When a (100)-oriented tetragonal MgZr2Sn surface (I4/mmm) (8.6 Å thin film) is calculated with HSE06 hybrid DFT, the calculated bandgap energy is 0.00 eV. We ran DFT (PBEsol) on tetragonal Pt2SeS (P4/mmm) and found that its bulk modulus K is 164 GPa. We ran r2SCAN meta-GGA on Al2Fe25 (I4/mmm) (middle pair) (remark: doubtful: the cells may differ in a second way, such as a distortion that only some of them made, so their differences needn't come from the stated change) and found that its energy of the pair relative to the two isolated defects is 16.76 eV. When ScBiGa4Al2N8 (Pm) is calculated with WC (remark: doubtful: it includes the strain energy of another functional's geometry), the ΔHf is -0.60 eV/atom. When the (11-20) surface of Ti4C3Bi (R-3m) (7.9 Å film) is calculated with DFT-LDA, the workfunction is 3.96 eV. When tetragonal CdAg11Al20 (I-4m2) is calculated with vdW-DF-cx, the near-Fermi-level density of states (DOS, window half-width ≈ 0.4 eV) is 0.368 states/eV per atom. We ran DFT (PBEsol) on P substituting for Te (site 2 of 2) in Y4SiSbTe2 (P2/m) (12.5% P) and found that its near-Fermi-level density of states (DOS, window half-width ≈ 0.4 eV) is 0.252 states/eV per atom. When monoclinic TiV2WSi2 (Pm) is calculated with DFT (PBEsol), the Debye temperature from elastic constants is 395.7 K. We ran PET-MAD-S 1.6 (machine-learned potential) on tetragonal Ga2GeTe (I-42d) (remark: without LO-TO splitting) and found that its highest optical phonon frequency at Γ is 295 cm^-1. When a neutral missing bismuth atom (next to 8 Bi and 4 La) in tetragonal CaLaBi6 (P4/mmm) (simulation box of 32 atoms) is calculated with r2SCAN meta-GGA, the near-Fermi-level density of states (DOS, window half-width ≈ 0.4 eV) is 0.560 states/eV per atom. When hexagonal Ca3BPO3 (P6_3/mmc) is calculated with HSE06 hybrid DFT, the calculated largest energy gap near the Fermi level is 3.295 eV and the calculated HOMO-LUMO gap is 3.295 eV. We ran r2SCAN meta-GGA on a niobium-for-vanadium substitution in tetragonal Ta2VO6 (P4_2/mnm) (substitution level 1/4) (remark: not the ground state) and found that its a-axis length is 4.820 angstrom, its unit-cell edge length c is 9.017 angstrom, its ⟨d⟩ from the doped site to its 6 NNs is 2.114 angstrom and its change in cell volume per atom is 0.958 %.